With r2SCAN+rVV10, we obtain for La4Ir2Br (space group R-3m) an interband ε2 (0.5 eV) of 35, an interband ε2 (0.75 eV) of 23, an interband ε2 (1 eV) of 30, an interband ε2 (1.25 eV) of 25, an interband ε2 (1.5 eV) of 17 and an interband ε2 (2 eV) of 6.3.